DFT results

We ran r2SCAN on C₂N₃NaNb₄ in R3̄m, No. 166 and found that its shear modulus of elasticity is 134 GPa and its Young's modulus is 331 GPa.

We ran r2SCAN+U on InMn₂O₆Sb in P1, No. 1 and found that its shear modulus of elasticity is 57 GPa and its Young's modulus is 150 GPa.

We ran r2SCAN on B₂BiTa₂ in Pmmn, No. 59 and found that its shear modulus of elasticity is 42 GPa and its Young's modulus is 106 GPa.

We ran LDA on WC-type CMo and found that its shear modulus of elasticity is 266 GPa and its Young's modulus is 650 GPa.